First-principles data

With DFT (PBEsol), we obtain for Ti₂Cr₂C₃ (C2/m) a heat of formation of -0.60 eV/atom.
Calculations on a neutral Te vacancy (site 1 of 3) in a sheet of WMoSeTe3 (36-atom cell) with rMS-RPBEl (remark: doubtful) yield an electron affinity χ of 4.04 eV.
Calculations on CoPtGeSi (Pmc2₁) with r2SCAN meta-GGA yield a N(E) within ~0.4 eV of EF of 0.239 states/eV per atom.
With HSE06 hybrid DFT, we obtain for BaSr3Pd (Pm-3m) a N(E) within ~0.4 eV of EF of 0.704 states/eV per atom, a G_VRH of 10.28 GPa, an E_Hill of 25.86 GPa, a C11 of 32.65 GPa, a C12 of 10.36 GPa and a C44 of 9.74 GPa.
With HSE06 hybrid DFT, we obtain for a (010) slab of GaAlS₂Se (Cm) (7.5-Å-thick slab) a computed band-gap energy of 3.08 eV.
With HSE06+D3(BJ), we obtain for S substituting for As in As₂Te₃ (P-1) (1 in every 18 substituted) a ΔE_sub of 1.07 eV.
With HSE06 hybrid DFT, we obtain for Mg₄ZnSSe₄ (P1) a computed band-gap energy of 3.52 eV.
With HSEsol, we obtain for Ge substituting for Al (7-fold site) in Mg₃Ag₂Al₇ (R-3m) (1 in every 28 substituted) (remark: doubtful) a N(E) within ~0.4 eV of EF of 0.274 states/eV per atom.
Calculations on NbCuAl (I4mm) with MN15-L yield a N(E) within ~0.4 eV of EF of 0.384 states/eV per atom.
With r²SCAN+SOC, we obtain for BaPdTe (I4₁md) a computed minimum direct band gap of 0.551 eV.
Calculations on Y substituting for Sb in rhombohedral Sb (R-3m) (3.12% Y) with r2SCAN meta-GGA yield a N(E) within ~0.4 eV of EF of 0.170 states/eV per atom.
With r2SCAN meta-GGA, we obtain for In substituting for Pd in ScZr2PdCu2Al3 (Amm2) (1 in 4) a ΔE_sub of 2.32 eV.
Calculations on a neutral In-on-K antisite in K2NaInAs2 (C2/c) (24-atom cell) with HSEsol yield a computed largest eigenvalue gap in the neighborhood of the Fermi level of 1.320 eV and a computed E_gap (HOMO-LUMO) of 1.320 eV.
With SevenNet-l3i5 (machine-learned potential), we obtain for Sc2CuS2Te2O14 (P-1) an average volume per atom of 13.7 Å^3/atom.
Calculations on a neutral Ca-on-Y antisite in Ba2CaYTe4 (P2/m) (32-atom cell, from the pure elements) with DFT (PBEsol) yield a formation energy E_f of -0.49 eV.
With DFT-LDA, we obtain for Sb substituting for S in Ga₂SeS (R3m) (1 in every 7 substituted) (remark: doubtful: it includes the strain energy of another functional's geometry) a ΔE_sub of 1.96 eV.